Calculated properties

In experiments on unstrained NaBr (Fm-3m), the band gap is 7.7 eV (single crystal). Within PBE+SOC, rock-salt NaBr ((111) plane strained biaxially by +1.5%, remaining dimensions unchanged) is found to have a calculated E_g^dir of 3.939 eV.

FeCoB2 (space group Pmc21, no. 26) ((001) in-plane biaxial strain of -2.4%) was studied in vdW-DF-C09, where its N(E) within ~0.2 eV of E_F equals 0.552 states/eV per atom, its spin polarisation near the Fermi level equals -58.03 % and its largest local magnetic moment (spin contribution) equals 1.023 μB.

Fe5Co3B4 (space group Cm, no. 8) was studied in DFT (LDA) (remark: doubtful), where its N(E) within ~0.4 eV of E_F equals 1.000 states/eV per atom.

Rb2PdTe2 (space group Immm, no. 71) ((001) in-plane biaxial strain of -1.5%) was studied in PET-OMat-S (machine-learned potential), where its minimum optical phonon frequency ω_min at the Γ point (imaginary modes negative) equals 45.39 cm-1.

Within HSE06@PBE, a freestanding sheet of SnSe2 (uniaxially strained in-plane by +2.4%, normal to a shortest lattice vector, remaining dimensions unchanged) is found to have a calculated E_g^dir of 1.733 eV.

Within DFT (r2SCAN), ordered In0.5Al0.5P (space group P3m1, no. 156) (remark: doubtful: it includes the strain energy of another functional's geometry) is found to have a formation energy of -0.52 eV per atom.

Within DFT-PBE, AgAu2 (space group Cmcm, no. 63) ((001) in-plane biaxial strain of +0.5%) is found to have a first-shell Ag bond distance (max.) of 2.942 Å and a strain perpendicular to the (001) plane of -0.743 %.

Within DFT-PBEsol, MgZn3O4 (space group Cc) (-2% biaxial strain in the (001) plane) is found to have a m_h* (harmonic average over directions) of 0.669 m0, an energy difference ΔE with respect to the unstrained lattice of 5.333 meV per atom and a direction-averaged in-plane stress σ_ip (positive for tension) of -3.418 GPa.

ordered Hf0.75Ti0.25O2 (space group Amm2, no. 38) was studied in DFT-PBEsol, where its calculated E_g^dir equals 2.857 eV.

Within MACE-MPA-0 (machine-learned potential), SnPbSi6 (space group R3m) is found to have a VRH shear modulus G of 23.54 GPa, a VRH Young's modulus of 62.52 GPa, a C11 of 99.48 GPa, a C12 of 53.79 GPa, a C13 of 36.82 GPa and a C33 of 93.33 GPa.

Within PBE+U, Ca3Os2MnO9 (space group Cmcm, no. 63) is found to have a formation energy of -2.27 eV per atom.

LaSnAlTiO6 (space group F-43m, no. 216) (uniaxial strain ∥ [111]: +2%) was studied in DFT-PBE (remark: doubtful: the cell's symmetry or starting geometry may have kept it from a lower structure), where its m_h* (harmonic average over directions) equals 0.890 m0, its energy difference ΔE with respect to the unstrained lattice equals 3.750 meV per atom and its σ_uniaxial (tensile > 0) equals 5.440 GPa.

Within PBE+U, MnNiW2O8 (space group C2/m, no. 12) is found to have a magnetization M of 0.58 μB per atom.

Within MACE-MPA-0 (machine-learned potential), CoMoSi4 (space group Cmme, no. 67) (remark: without LO-TO splitting) is found to have a highest optical phonon frequency at Γ of 379 cm-1.

ordered Zn0.5Cd0.5PbO2 (space group I4mm, no. 107) was studied in rVV10, where its formation energy equals -1.07 eV per atom.

Bi2Al4O9 (space group Pbam, no. 55) (+6.75% shear, axes [001] and [010]) was studied in HSE06@PBE, where its calculated E_g equals 4.01 eV.

Within DFT-PBE, CsLaNb2O7 (space group P4/mmm) (+1% uniaxial strain along [100]) (remark: doubtful) is found to have a m_h* (harmonic average over directions) of 1.599 m0.

YZnSi (space group P-62m) was studied in PET-OMat-S (machine-learned potential), where its volume equals 19.3 Å³ per atom.

Ti2VSnSe8 (space group P-3m1, no. 164) ((0001) plane strained biaxially by -3.6%, remaining dimensions unchanged) was studied in DFT-PBE, where its N(E) within ~0.4 eV of E_F equals 0.402 states/eV per atom, its spin polarisation near the Fermi level equals 23.69 % and its largest local magnetic moment (spin contribution) equals 1.409 μB.

Within DFT-PBE, ordered Ge0.75Si0.25 (space group C2/m, no. 12) ((001) in-plane biaxial strain of -2%) is found to have a calculated E_g of 0.00 eV.

Within hybrid DFT (HSE06), PbSc2ZrO6 (space group P21/c, no. 14) is found to have a calculated E_g^dir of 1.598 eV.

HfZrSnS6 (space group P3m1, no. 156) (under 4 GPa) was studied in DFT-PBE, where its lattice parameter a equals 4.420 Å, its lattice parameter c equals 11.03 Å, its mass density equals 5.170 g/cm³, its mean distance to the closest neighbouring atom equals 2.608 Å, its shortest Sn–neighbor distance in the first coordination shell equals 2.816 Å and its first-shell Sn bond distance (max.) equals 2.829 Å.

Ta5V2C6Si (space group R3m) was studied in DFT (r2SCAN), where its volume equals 11.4 Å³ per atom.

YAlN2 (space group P-6m2, no. 187) was studied in PET-OMat-S (machine-learned potential) (remark: without LO-TO splitting), where its highest optical phonon frequency at Γ equals 639 cm-1.